Calculated properties

formula & symmetry & case & theory & remark & result \\
\hline
MgKAs & No. 59 & V_{K}⁰ center, biaxially strained by -3% in the (100) plane (ordered-cell indices), supercell of 24 atoms & PBE0 & doubtful & total spin moment per cell 0.497 Bohr magnetons; largest local magnetic moment (spin contribution) 0.062 Bohr magnetons \\
(010) Ge2STe surface & No. 8 & t_film = 6.0 Å & GLLB-SC & - & calculated smallest direct gap 1.624 eV \\
Sr2Cu6P5 & I4/mmm & (101) surface, 12.2 Å film & PBE & - & mean density of states in a window of roughly ±0.2 eV centred on EF 0.271 states/eV per atom \\
D019 WIr3 & P63/mmc & (0001) surface, 4.4 Å film & MACE-MPA-0 (machine-learned potential) & - & surface formation energy 2.6 J m⁻² \\
tetrataenite (FeNi) & - & B_{i}⁰ center, 32-atom cell, Fe-rich growth conditions & SevenNet-l3i5 (machine-learned potential) & - & E_form 0.3 eV \\
(001) TiZrO4 surface & No. 12 & t_film = 14.5 Å & SevenNet-0 (machine-learned potential) & - & surface formation energy 0.8 J m⁻² \\
Al7P3As2Sb2 & No. 160 & V_{Sb}⁰ center (site 1 of 2), periodic cell with 56 atoms & r²SCAN & - & average outward relaxation of the first-neighbor shell around the defect -0.226 Å; maximum host-atom displacement 0.445 Å \\
WTeO6 & No. 4 & - & MACE-MPA-0 (machine-learned potential) & doubtful & volume 14 Å3/atom \\
Sn2GeSi & No. 156 & V_{Si}⁰ center (next to 1 Ge and 3 Sn), periodic cell with 32 atoms & r²SCAN & - & mean density of states in a window of roughly ±0.4 eV centred on EF 0.194 states/eV per atom \\
(11-20) HfSiC2 surface & No. 160 & t_film = 6.6 Å & HSE06@PBE & - & calculated smallest direct gap 1.638 eV \\
beta-FeB & Pnma & (001) surface, 4.0 Å film & PBE & - & magnetic moment 1.0 μB per atom \\
Al & - & (311) slab, ca. 11 Å thick, outermost aluminum exchanged for titanium & RPBE & - & spin polarization ratio near the Fermi energy 34.18 %; largest local magnetic moment (spin contribution) 0.962 Bohr magnetons \\
Ni3Co2Fe5 & No. 10 & Pt_{Fe} center (site 2 of 3), x_Pt = 20% & PBEsol & - & mean density of states in a window of roughly ±0.4 eV centred on EF 0.986 states/eV per atom; spin polarization ratio near the Fermi energy -39.48 %; total spin moment per cell 15.76 Bohr magnetons; largest local magnetic moment (spin contribution) 2.711 Bohr magnetons \\
In4CuAg & No. 97 & Ge_{In} center, x_Ge = 25% & PBEsol & - & lattice parameter a 6.609 Å; c 5.368 Å; mean distance between the dopant and its 15 nearest neighbours 3.218 Å; volumetric strain based on volume per atom -4.397 % \\
PdNiAl3 & P3m1 & (11-20) surface, 4.1 Å film & PBE & - & work function 4.4 eV \\
InSe & R3m & sheet, 2 layers & PBE+D3(BJ) & - & cleavage energy Ecl 0.3 J m⁻² \\
moncheite (PtTe2) & - & (11-20)-oriented surface, t_film = 8.1 Å & PBE & - & surface formation energy 0.7 J m⁻² \\
Pb2Sn2Si4C5Ge3 & No. 6 & - & PBEsol & - & volume 18 Å3/atom \\
RuLaSi & No. 129 & Al_{Si} center, sublattice concentration 1/8 & PBE & - & lattice parameter a 4.286 Å; c 7.141 Å; mean distance between the dopant and its 4 nearest neighbours 2.523 Å; volumetric strain based on volume per atom 1.119 % \\
(111) Fe3Ge surface & No. 221 & t_film = 6.2 Å & revPBE & - & magnetic moment 1.7 μB per atom \\
TaAsCl & R3m & sheet, 3 layers & PBE+D3(BJ) & doubtful & work function 4.9 eV \\
Ti2GeSi3 & P2 & As substituting for Ge (site 1 of 2), 1 in 6 & r²SCAN & - & mean density of states in a window of roughly ±0.4 eV centred on EF 0.321 states/eV per atom \\
TiNa4P2O9 & No. 67 & - & PBEsol & - & calculated largest spacing between adjacent energy levels near the Fermi level 2.908 eV; calculated HOMO-LUMO gap 2.908 eV \\
CdHg2Se3 & P3m1 & Bi substituting for Hg (site 1 of 2), 1 in 8 & PBEsol & doubtful & substitutional energy 0.8 eV \\